rhombohedral MoAl₅ in R3̄c, pair made of an interstitial oxygen atom and an aluminum monovacancy, vacancy on the 12c Al site, in a hole beside the vacant site | RPBE + defect scattering theory (remark: not checked against measurements) | average residual resistivity per at.% over crystal directions, dilute limit: 28.5 μΩ cm per at.%
interstitial H in amorphous In-Hf-Zn oxide (In:Hf:Zn = 3:1:2) | HSE06 (relaxed in HSE06) (remark: a learned potential made the glass; not checked against measurements; the RPA puts such levels lower in energy) | between-sample standard deviation of the +1/-1 thermodynamic transition level, with each charge state at its energetically most favorable site and the -1 state restricted to the hydride: 0.13 eV
N out-diffusion at the Si-terminated C49-TiSi₂(021) surface, axes a < c < b, 1.2 N atoms/nm², from its most stable site up to 2.37 Å deep to that on the surface | rev-vdW-DF2 (remark: not checked against measurements; the real surface would probably be partly covered by its own adatoms) | effective barrier for the overall process, ZPE not included: 0.90 eV | ΔZPE‡: -0.03 eV | frequency factor at 300 °C: 8.1e+12 s⁻¹
initially adsorbate-free Si(111)-(2×2) with adatoms and rest atoms, bearing 7.8 adsorbed HF per nm², removal of one surface atom as SiF2(g), 1.53 nm² slab cell | r2SCAN+rVV10 (remark: not checked against measurements; a rebuilt layer, which a real surface needn't reach; an upper bound) | ΔE_removal at the most favorable site found, with any ligands drawn from the surface: 1.69 eV
Co in P63/mmc, free-standing 1.84 nm thick (11-20) film, 15 atomic layers, 300 K, current along [0001] | r2SCAN on rescaled PBEsol geometries (remark: not checked against measurements; a lower magnetic state may have been missed) | ballistic Landauer conductance per width: 24.8 G₀/nm | area-normalized ballistic conductance: 1.03 ×10¹⁵ S/m² | ratio of ballistic conductance per cross-sectional area to that of the bulk: 0.757 | σ/σ_bulk in the constant relaxation time approximation with τ = τ_bulk: 0.774 | ratio of majority-spin to total ballistic conductance: 45 %
cubic molybdenum in Im3̄m, interstitial N paired with Si substituting for Mo, separated by 3.53 Å, 2 host atoms adjacent to both, 6 Mo around N, 108-site supercell | RPBE on rescaled r2SCAN geometries (remark: not checked against measurements; the interaction reaches far, so further shells and periodic images may matter) | E_bind (> 0 attractive, < 0 repulsive): 0.098 eV
bare wurtzite ZnO(10-10), ordered monolayer of the phosphonic acid C12H24F3O3P (R-PO(OH)2 → RPO3H* + H*, R = 12,12,12-trifluorododecyl, H* on a surface anion), 3.98 molecules per nm², 2 per cell | rev-vdW-DF2 (remark: this kind of calculation missed its lab check; such changes were mostly too negative; protons moved, so the layer isn't quite the equation's product) | Φ_coated − Φ_uncoated (step in E_vac at zero band bending): 0.72 eV
wurtzite GaN with Be on 4.17% of the cation sites and Zr on 4.17% of the cation sites, stress-free, one quasi-random Ga44Be2Zr2N48 cell | DFT-PBEsol (remark: not checked against measurements) | electromechanical coupling coefficient k_t²: 1.8 %
hydroxylated monoclinic HfO₂(1̄11) surface (terminal OH 2.3 nm⁻², bridging OH 2.3 nm⁻²) after OH-to-F substitution of 4.6 nm⁻², recoil ejection of HfF from the surface, outward-normal kick to the whole HfF group incl. shared ligands, 5 Hf-O, 1 Hf-F and 1 F-Hf bonds to the surface, Hf 1.19 Å below the highest atom, 1.31 nm² cell, 0 K, one trajectory, 19.54 eV recoil | r2SCAN molecular dynamics (remark: may be off, as the trajectory didn't conserve energy well) | off-normal angle of the HfF₂O trajectory as it gets clear of the surface: 53 degrees | translational kinetic energy of HfF₂O parallel to the surface at the moment of escape: 1.35 eV | rotational and vibrational kinetic energy of HfF₂O on leaving the surface: 1.88 eV | E_kin of the slab at the instant the ejected HfF₂O clears the surface: 2.38 eV | maximum displacement magnitude among slab atoms when the HfF₂O has just cleared the surface: 0.57 Å
gaseous GeMe2Cl2, name: dichlorodimethylgermane | G0W0@ωB97X-D3(BJ)//ωB97X-D3(BJ) | vertical ionization energy from occupied level 7 (counted from the HOMO, degenerate levels as one): 15.3 eV | vertical ionization energy from occupied level 8 (counted from the HOMO, degenerate levels as one): 17.3 eV
theta-aluminum oxide, pair made of fluorine incorporated on the oxygen sublattice and an interstitial hydrogen atom, charge -1, spin 1/2, on the O site with 3 Al at a mean 1.83 Å, about C1 symmetry, nucleus: Al with 4 O at 1.78 to 1.83 Å, 2.61 Å from the atom with the most spin | DD-PBE0 on HSE06 geometries (remark: this charge is never the stable one; the isotropic part lacks core polarization) | isotropic component of the aluminum-27 hyperfine interaction: 180 MHz | ²⁷Al dipolar hyperfine coupling b (A∥ = a_iso + 2b): 15.3 MHz
reaction Ru(EtCp)(dmpd)(g) + 9 CH3OH(g) → Ru(s) + 9 CO(g) + 14 CH4(g), dmpd: 2,4-dimethylpentadienyl | RPBE//rev-vdW-DF2 (remark: this method missed its lab check, putting depositions too far uphill) | reaction energy from total electronic energies: -3.26 eV | free energy change of the reaction at 200 °C, 1 bar of each gas: -13.35 eV | free energy change of the reaction at 300 °C, 1 bar of each gas: -15.16 eV | free energy change of the reaction at 400 °C, 1 bar of each gas: -16.94 eV
an O vacancy near the interface of amorphous Al2O3 on β-Ga2O3(-201), 0.7 Å into the amorphous Al2O3 from interface 2 | DFT-HSE06 (remark: one site in one model; a metastable level; this method missed its lab check) | (+1/0) CTL referenced to the VBM of β-Ga₂O₃: 3.69 eV
monoclinic ZrO₂(1̄11) with a hydroxylated surface: terminal OH 2.3 nm⁻², bridging OH 2.3 nm⁻², H₂O 2.3 nm⁻², reaction O-H* + AlMe2(OiPr) → O-AlMe(OiPr)* + CH4 (first ligand exchange), in-plane supercell area 1.33 nm² | r2SCAN+rVV10 | transition-state Bader charge of the reacting H atom: 0.49 e | transition-state Bader charge of the reacting Al atom: 2.51 e | transition-state Bader charge of the reacting C atom: -0.61 e
an O vacancy with added F near the interface of Hf0.5Zr0.5O2/SiO2 on Si(001), 0.1 Å into the amorphous SiO2 from interface 2, the first interface of SiO2 with Hf0.5Zr0.5O2 | DFT-HSE06 (remark: one site in one model; not checked against measurements) | passivation reaction energy ΔEr (products minus reactants, F₂ molecules as the atom reservoir, EF at mid-gap of Si): -5.71 eV | ΔE_rxn for passivation (HF in, 1/2 H₂ out, EF at Si midgap, neg. = exothermic): -2.80 eV
regular Si-Si bond with added H and F near the interface of SiO2 on Si0.75Ge0.25(001) strained to Si, at a depth of 1.6 Å in the Si₀.₇₅Ge₀.₂₅ from interface 1 | DFT-r2SCAN (remark: one site in one model; one charge is only metastable; its depth differs with its charge; the same calculation in HSE06 missed its lab check) | ε(+1/0) − E_VBM, Si₀.₇₅Ge₀.₂₅: -0.79 eV
low-density a-InGaZnO₄ (ρ = 4.75 g/cm³), O atom (bonded to 1 Ga and 2 Zn; 2.67 Å from the defect) at an O vacancy holding two H (charge 0; as two H on metals; the missing O was bonded to 1 In and 3 Zn; nearest metals Zn at 1.8 Å, In at 1.9 Å, Zn at 2.0 Å, Zn at 3.2 Å and Zn at 3.2 Å) | DFT-r2SCAN (remark: not checked against measurements; a learned potential made the glass; includes a lasting rearrangement of the glass; with the core hole its sign may differ) | initial-state chemical shift of the O 1s binding energy from its mean in the defect-free film: 0.04 eV | initial-state O 1s core-level shift (CLS) from the same atom's binding energy in the pristine structure: 0.27 eV
densified SiO₂ glass, reaction Si-O + NH3 → Si-NH2 + H-O of one molecule with one Si-O bond, at a typical Si–O–Si linkage of 148°, breaking bond 1.61 Å, target Si bonded to 4 O, leaving O to 2 Si | r2SCAN+rVV10 (remark: this method missed its lab check on reaction energies; the glass is a bond-switching model; other bonds change too) | E(product) − E(empty glass) − E(free molecule): 1.31 eV
Cu(CH3CH(CH3)NC(CH2)NCH(CH3)CH3) adsorbed on Al/Cu-terminated η2-CuAl(001) (axes b < c < a) | rev-vdW-DF2 | minimum bond length from adsorbed-species copper to surface aluminum: 2.39 Å | shortest adsorbate-surface Cu-Cu bond length: 2.53 Å | minimum bond length from adsorbed-species carbon to surface aluminum: 2.14 Å | minimum bond length from adsorbed-species nitrogen to surface aluminum: 2.08 Å | maximum C-C bond length within the adsorbate: 1.53 Å | length of the longest C-N bond within the adsorbed species: 1.52 Å
zinc blende ZnO with In on 8.33% of the cation sites and compensating vacancies on 4.17% of the cation sites, stress-free, one quasi-random Zn42In4O48 cell | r2SCAN+rVV10 (remark: the same calculation in HSE06 missed its lab check) | calculated electronic band gap (counting any defect levels): 0.95 eV
wurtzite aluminum nitride in P6₃mc, titanium incorporated on the aluminum sublattice, charge 0, spin 1/2, about Cs symmetry, nucleus: Al with 4 N at 1.87 to 1.90 Å, 3.13 Å from the atom with the most spin, mean of 2 alike | PBEsol on HSE06 geometries | Voronoi spin population of the atom: 0.004 electrons
tetragonal niobium trialuminide in I4/mmm, cobalt diffusing by the vacancy mechanism, replacing aluminum, with an aluminum-site vacancy as its partner | optB86b-vdW on r2SCAN geometries (remark: not checked against measurements) | vacancy–solute binding energy, positive for attraction: -0.11 eV
P_Si at the CoSi₂(111)/3C-SiC(111) coincidence interface with Si termination on both sides, 1 solute per 1.10 nm², 9:13 surface unit cell match, twist angle 13.9°, SiC strain 1.5% and 1.5% | DFT-PBEsol (remark: not checked against measurements; an idealized interface, with no sites tried inside the SiC) | ΔE_seg for the lowest-energy segregation site, bulk CoSi₂ substitutional reference (negative = attractive): -0.64 eV
the reactant complex of the gas-phase abstraction WOF4 + GeH3 → WOF3 + GeH3F, doublet | ωB97X-D3(BJ) | ΔS(298 K, 1 bar) relative to separated reactants: -132.0 J/(mol K) | internuclear distance R(W–Ge) of the additional bond between the two reactant fragments: 3.15 Å | MBO of the extra W–Ge bond between the two reactants: 0.24 | sum of Hirshfeld atomic charges Σq over the fragment from reactant 1: -0.15 e | net spin population on the first reactant fragment: 0.25
cubic diamond (carbon), tin-vacancy complex, total magnetization (μB): 1 for q = +1, 2 for q = 0 | DD-r2SCAN (remark: such values missed their lab check) | PL band width W(0 K) for electron capture by the +1 state: 0.18 eV | photoluminescence linewidth at 0 K for recombination of a valence-band hole with the defect in charge state 0: 0.18 eV
bixbyite yttria, titanium incorporated on the yttrium sublattice, Y site, CN = 6 (O), d_avg = 2.28 Å, M = 1 μB (q = 0), 2 μB (q = -1) | DFT-r2SCAN (remark: such values missed their lab check) | reorganization energy in charge state 0, from the optimized geometry of charge state -1: 1.08 eV | Huang–Rhys factor on the q = 0 potential energy surface, starting from the q = -1 structure: 18 | effective vibrational quantum ħΩ at charge 0 along the generalized coordinate Q between charge states 0 and -1: 56 meV | effective vibrational quantum ħΩ at charge -1 along the generalized coordinate Q between charge states 0 and -1: 47 meV
bare anatase TiO2(101), As atom (bonded to 3 H, and to Ti of the surface) of intact adsorbed AsH3, coverage 0.86 per nm² | r2SCAN ΔSCF on r2SCAN+rVV10 geometries (remark: its lab check passed, but had no case like this; its calibration, in a metal, may not carry over) | binding energy Eb of the arsenic 3d5/2 level with respect to the vacuum level of the surface without adsorbates (calibrated to one measured line): 48.52 eV
loss of the acetylacetonate ligand from Rh(acac)(CO)₂* to give Rh(CO)₂* + acac* on Rh(211) bearing 11.2 preadsorbed H per nm², 1.78 nm² cell, acac: acetylacetonate | rev-vdW-DF2 | r(Rh···O) of the scissile bond in the transition structure: 2.79 Å | TS imaginary mode frequency with a frozen slab (absolute value): 56 cm-1 | net atomic Bader charges summed over the adsorbate in the transition state: -0.71 e | ΔE_ZPE‡ for the forward reaction: -0.03 eV
gaseous CoHCl, name: chlorohydridocobalt | binary-encounter-Bethe (BEB) theory on Hartree-Fock orbitals with an ωB97M-V threshold (remark: not checked against measurements) | total electron-impact ionization cross section at 12 eV: 0.0879 Å²
Nb2N in P-31m, interstitial F, another low site, F next to 6 Nb and 8 N, 2.18 Å from the nearest ideal Nb site | DFT-r2SCAN (remark: rough, from a coarse k-mesh) | defect relaxation volume: 5.4 Å³
β-Si3N4(0001) with 6.0 NH2 and 6.0 NH per nm², band of the symmetric N-H stretch of weakly hydrogen-bonded NH2 bonded to Si (5 modes per cell) at the reacting site before the step N-MoF5* + N2H4 → N-MoF4(NHNH2)* + HF (earlier: MoF6 binds at N-H and loses F as HF; one surface proton had also moved), 1.5 nm² cell | r2SCAN+rVV10 | mean length of the bonds involved in the stretch: 1.012 Å | bond-parallel Cartesian force constant k∥ between the two bonded atoms: 41.8 eV/Å² | hydrogen-bond length from H to F or N: 2.40 Å
one Ga atom on free-standing monolayer 1H-MoTe2 with O in place of one Te of the upper face, at the transition state for passing through | r2SCAN+rVV10 | sheet distortion energy (E_dist): 2.91 eV